DFT results

* Al2GaIn3N6 (R3), substitutional Si on the Ga site, 1 in 4: DFT-r2SCAN calculated maximum gap around the Fermi energy 1.118 eV, calculated E_gap (HOMO-LUMO) 0.000 eV